Task: estimate the r²SCAN result for Ti₂GaBiS₆ (space group P2₁/m, monoclinic).
Answer: field gradient Vzz (Bi) 21.4 ×10²¹ V/m², field gradient's asymmetry (Bi) 0.89, quadrupole coupling size (Bi) 218 MHz, highest NQR line (Bi) 33.9 MHz, field gradient Vzz (Ga) 2.94 ×10²¹ V/m² and field gradient's asymmetry (Ga) 0.45

Q: What does r²SCAN give for YTiMnGe2 (space group I-4m2)?
A: The field gradient Vzz (Y) is -3.34 ×10²¹ V/m², the field gradient's asymmetry (Y) is 0.00, the field gradient Vzz (Ti) is 0.78 ×10²¹ V/m², the field gradient's asymmetry (Ti) is 0.00, the quadrupole coupling size (Ti) is 4.67 MHz and the highest NQR line (Ti) is 1.00 MHz.

Q: What does r²SCAN give for Mn₂BiSe₄ (space group Cmcm, orthorhombic)?
A: The field gradient Vzz (Bi) is 16.8 ×10²¹ V/m², the field gradient's asymmetry (Bi) is 0.34, the quadrupole coupling size (Bi) is 171 MHz, the highest NQR line (Bi) is 28.3 MHz, the field gradient Vzz (Mn) is -2.51 ×10²¹ V/m² and the field gradient's asymmetry (Mn) is 0.18.

Task: estimate the r²SCAN result for TlGaSiO4 (space group P63).
Answer: field gradient Vzz (Si) 0.40 ×10²¹ V/m² and field gradient's asymmetry (Si) 0.00

Q: What does r²SCAN give for Zr₂Gd₂O₅Se₂ (space group I4/mmm, tetragonal)?
A: The field gradient Vzz (Gd) is 5.83 ×10²¹ V/m², the field gradient's asymmetry (Gd) is 0.00, the quadrupole coupling size (Gd) is 179 MHz, the highest NQR line (Gd) is 89.6 MHz, the field gradient Vzz (Zr) is 5.09 ×10²¹ V/m² and the field gradient's asymmetry (Zr) is 0.00.

Task: estimate the r2SCAN+rVV10 result for FrBiCl14 (space group P1).
Answer: field gradient Vzz (Fr) 7.78 ×10²¹ V/m², field gradient's asymmetry (Fr) 0.31, field gradient Vzz (Bi) -26.4 ×10²¹ V/m², field gradient's asymmetry (Bi) 0.77, quadrupole coupling size (Bi) 270 MHz and highest NQR line (Bi) 42.7 MHz

Q: What does r2SCAN+rVV10 give for C₂₆H₂₈Cl₂N₄O₂RuS₂ (space group C2, monoclinic)?
A: The field gradient Vzz (Ru) is -6.12 ×10²¹ V/m², the field gradient's asymmetry (Ru) is 0.19, the quadrupole coupling size (Ru) is 68.1 MHz, the highest NQR line (Ru) is 20.3 MHz, the field gradient Vzz (O) is 15.3 ×10²¹ V/m² and the field gradient's asymmetry (O) is 0.17.

Q: What does r2SCAN+rVV10 give for Y₃La₅Se₈ (space group R-3m, rhombohedral)?
A: The field gradient Vzz (Y) is 0.44 ×10²¹ V/m² and the field gradient's asymmetry (Y) is 0.69.